Calculated properties

[r²SCAN+rVV10 with HSE06 band edges] AlInAs₂(100) (P4̄m2) [zincblende (110)]/Rb₂SnCl₆(110) (Fm3̄m) heterojunction: valence offset (film less substrate) = 3.79 eV, conduction offset (film less substrate) = 1.42 eV
[r²SCAN+rVV10] P63/mmc NiAs(10-10) on P2/c InNbO4(010): shortest distance across = 1.91 Å, interface dipole = 0.10 eV
[r²SCAN with HSE06 band edges] amorphous HfSiO₄/crystalline Ti₃TaC₄ interface, with 2 O/nm² at the interface (remark: a learned potential made the glass; doubtful): hole barrier = 4.656 eV
[r²SCAN+rVV10] CuRhO₂(011̄2) (R3̄m) grown on GeTe(100) (Fm3̄m): work of separation = 1.44 J/m², shortest distance across = 1.97 Å, interface dipole = 0.54 eV
[r²SCAN+rVV10] Nb₃Sn(100) (Pm3̄n) grown on TaRu(111) (P4/mmm): work of separation = 4.69 J/m², shortest distance across = 2.48 Å, contact potential = -0.85 eV
[r²SCAN+rVV10] YF₃(010) covered by Pd(111): spacing = 2.38 Å
[r²SCAN+rVV10 with HSE06 band edges] F-43m AlAs(110) on R3m GeTe(11-20): valence offset (film less substrate) = -0.85 eV, conduction offset (film less substrate) = 0.43 eV
[r²SCAN+rVV10 with HSE06 band edges] GaP(110) (F4̄3m)/Lu₂Si₂O₇(110) (C2/m) heterojunction: valence offset (film less substrate) = 3.39 eV, conduction offset (film less substrate) = -1.12 eV